interstitial N at the coincidence interface of Si-terminated CoSi2(111) with N-terminated WC-type TaN(0001), one solute atom per 0.86 nm², matched at 7:12 surface cells, rotated by 10.9°, TaN strained by -2.2% and -2.2% by RPBE (remark: not checked against measurements; an idealized interface, with no sites tried inside the TaN; a lower structure may exist; the clean interface may be only metastable) -> minimum segregation energy over all sites, referenced to an interstitial site in bulk CoSi2 (negative = attractive) -2.10 eV